Task: estimate the MS-B86bl result for barium strontium ruthenium phosphide (BaSrRu4P4) (space group Cmmm).
Answer: mean atomic volume 19.4 Å^3/atom

Task: estimate the MS0 result for intermetallic SrPdZn4 (space group F-43m).
Answer: mean atomic volume 17.0 Å^3/atom